4H-SiC, P_{Si}-Mg_{Si}, 4H polytype, charge 0, spin 1/2, on the quasi-cubic site of Si and the quasi-cubic site of Si, about C1 symmetry, nucleus: C with 3 Si at 1.85 to 1.87 Å and 1 Mg at 2.19 Å, with the most spin; r²SCAN on HSE06 geometries (remark: in a test radical the isotropic part was over 25% off the all-electron value); isotropic ¹³C hyperfine coupling a: 79.0 MHz; axial ¹³C hyperfine coupling b (A∥ = a + 2b): 49.4 MHz